Pca2₁ Hf0.5Zr0.5O2 with 6.25% Y on cation sites, compensated by vacancies on 1.56% of O sites, biaxially strained (+1%) (111) film, single Hf15Zr15Y2O63 SQS, coherent polarization reversal through the tetragonal structure | HSE06 on r²SCAN+rVV10 geometries | calculated band-gap energy (at the transition state): 5.30 eV
TiO2 (anatase, 8 f.u.) with Ti partially replaced by 1 Pb and 2 Ta, stress-free P2 structure, lowest-energy arrangement identified | DD-PBE0 on r²SCAN+rVV10 geometries (remark: not checked against measurements) | calculated band-gap energy: 2.91 eV
wurtzite-type AlN with yttrium on 8.33% of the cation sites, segregated to every second (0001) plane, Al44Y4N48 periodic cell, no epitaxial constraint, relaxed lattice | DFT-HSE06 (remark: this method missed its lab check) | calculated band-gap energy (counting any defect levels): 4.97 eV
wurtzite AlN alloyed with Mg and Zr at 4.17% and 4.17% of the cation sites, respectively, unstressed, disorder represented by a single Al44Mg2Zr2N48 quasirandom cell | r²SCAN+rVV10 (remark: the same calculation in HSE06 missed its lab check) | calculated band-gap energy (counting any defect levels): 4.15 eV
wurtzite AlN with In on 33.3% of the cation sites, (0001) film at +2% biaxial strain, one quasi-random Al32In16N48 cell, lowest unconstrained path found for polarization reversal in 48 formula units | HSE06 on r²SCAN+rVV10 geometries | calculated band-gap energy (at the transition state): 2.75 eV
Ba-doped tetragonal (P42/nmc) Hf0.75Zr0.25O2 with Ba on 3.12% of cation sites and compensating vacancies on 1.56% of O sites, unstressed, disorder represented by a single Hf23Zr8BaO63 quasirandom cell | DFT-HSE06 (remark: not checked against measurements; the tetragonal cell is distorted, and is tetragonal only on average) | calculated band-gap energy (counting any defect levels): 5.72 eV
untwisted double-layer MoS2 with staggered AbA BcB stacking order, strain: +1% biaxial, stacking order: bottom → top, anions: uppercase | DFT (LDA) (remark: not checked against measurements) | calculated band-gap energy: 1.02 eV
polar orthorhombic (Pca21) HfO2 with Al on 6.25% of the cation sites, Y on 6.25% of the cation sites and compensating vacancies on 3.12% of the O sites, stress-free, one quasi-random Hf28Al2Y2O62 cell, uniform polarization reversal with the polar and spacer layers swapping roles | HSE06 on r²SCAN+rVV10 geometries (remark: the polar phase is strongly distorted) | calculated band-gap energy (at the transition state): 5.58 eV
monoclinic ZrO2 (P21/c) alloyed with Sc and Nb at 3.12% and 3.12% of the metal sites, respectively, unstressed, disorder represented by a single Zr30ScNbO64 quasirandom cell | DFT-HSE06 (remark: not checked against measurements) | calculated band-gap energy (counting any defect levels): 4.64 eV
GaN:Lu (16.7 cat%), layered hexagonal structure with the layers fixed flat, epitaxially strained to the (0001) plane of the wurtzite phase at -1% biaxial strain, single Ga40Lu8N48 SQS | DFT-PBEsol (remark: the same calculation in HSE06 missed its lab check) | calculated band-gap energy (counting any defect levels): 1.76 eV
two-dimensional GeSe monolayer with the SnS-type lattice, under +1% biaxial strain, relaxed from a polar initial structure | HSE06 on r²SCAN+rVV10 geometries (remark: not checked against measurements) | calculated band-gap energy: 2.05 eV
rock-salt MgO with 1 Be for Mg in 16 formula units, (001) film at -1% biaxial strain, space group Cm | DD-PBE0 on r²SCAN+rVV10 geometries (remark: not checked against measurements) | calculated band-gap energy: 8.08 eV
anatase cell of 16 TiO2 units in which boron replaces 2 of the titanium atoms and 1 oxygen atom is missing, lowest-energy configuration found, relaxed to zero stress, space group P-1 | DD-PBE0 on r²SCAN+rVV10 geometries (remark: not checked against measurements) | calculated band-gap energy: 3.86 eV
wurtzite GaN alloyed with Zn and Ge at 8.33% and 8.33% of the cation sites, respectively, unstressed, disorder represented by a single Ga40Zn4Ge4N48 quasirandom cell | DFT-HSE06 (remark: this method missed its lab check) | calculated band-gap energy (counting any defect levels): 2.65 eV
4-layer hexagonal (4H) form of SmAlO3, space group P31c, zero stress | HSE06 on r²SCAN+rVV10 geometries (remark: not checked against measurements; the 4H hexagonal cell's phonons weren't tested; 4f levels left out) | calculated band-gap energy: 6.05 eV
parallel heterobilayer of PtSe2 on SnS2 with AbC BcA stacking, stacking order: bottom → top, anions: uppercase, in-plane lattices: strained to match | rev-vdW-DF2 (remark: not checked against measurements) | calculated band-gap energy: 0.42 eV
layered hexagonal (held flat) AlN with Be on 12.5% of the cation sites and compensating vacancies on 4.17% of the N sites, stress-free, one quasi-random Al42Be6N46 cell | DFT-PBEsol (remark: the same calculation in HSE06 missed its lab check) | calculated band-gap energy (counting any defect levels): 1.16 eV
monoclinic P21/c phase of HfO2 with 1.56% of the O atoms removed for charge compensation and 6.25% of the cations replaced by Al, layer by layer, in adjacent cation planes normal to the b axis of the ferroelectric phase, Hf30Al2O63 periodic cell, no epitaxial constraint, relaxed lattice | DFT-HSE06 (remark: not checked against measurements) | calculated band-gap energy (counting any defect levels): 5.56 eV
Al0.75Sc0.25N:Ga (16.7 cat%), layered hexagonal structure with the layers fixed flat, epitaxially strained to the (0001) plane of the wurtzite phase at +3% biaxial strain, single Al28Sc12Ga8N48 SQS | r²SCAN+rVV10 (remark: the same calculation in HSE06 missed its lab check) | calculated band-gap energy (counting any defect levels): 2.21 eV
Hf0.5Zr0.5O2 + 3.12 at.% Y + 3.12 at.% Ta (cation basis), orthorhombic Pbca, antipolar, unstressed, disorder represented by a single Hf15Zr15YTaO64 quasirandom cell | HSE06 on r²SCAN+rVV10 geometries (remark: not checked against measurements) | calculated band-gap energy (counting any defect levels): 5.37 eV
180° ferroelectric domain wall lying in the (11-20) plane of wurtzite InN, inversion domain boundary of armchair type, +4% equibiaxial strain ⊥ c | r²SCAN+rVV10 (remark: not checked against measurements; one structure has almost no gap; small changes of the gap are unreliable) | calculated band-gap energy (of a single domain, on the supercell's k-mesh): 0.13 eV | calculated band-gap energy (with the walls, on the supercell's k-mesh): 0.05 eV | VBM shift relative to a single domain: 0.06 eV | CBM relative to the single-domain CBM: -0.03 eV
the 180° domain wall on (010) in polar orthorhombic (Pca21) HfO2, with the tetragonal pattern kept and the polar layers shifted by half a cell | HSE06 on r²SCAN+rVV10 geometries (remark: not checked against measurements) | calculated band-gap energy (of a single domain, on the supercell's k-mesh): 6.11 eV | calculated band-gap energy (with the walls, on the supercell's k-mesh): 6.06 eV | VBM shift relative to a single domain: 0.06 eV | CBM relative to the single-domain CBM: 0.01 eV
antipolar orthorhombic (Pbca) HfO2 with Al on 12.5% of the cation sites and compensating vacancies on 3.12% of the O sites, with the dopants clustered on neighbouring sites, Hf28Al4O62 periodic cell, no epitaxial constraint, relaxed lattice | DFT (LDA) (remark: not checked against measurements) | calculated band-gap energy (counting any defect levels): 3.93 eV
layered hexagonal (held flat) AlN with compensating vacancies on 2.08% of the cation sites and compensating vacancies on 2.08% of the N sites, Al47N47 periodic cell, no epitaxial constraint, relaxed lattice | HSE06 on r²SCAN+rVV10 geometries (remark: this method missed its lab check) | calculated band-gap energy (counting any defect levels): 2.50 eV